PBEsol+D3(BJ) run on AlBP2 [P3m1] finished: calculated smallest direct gap = 1.267 eV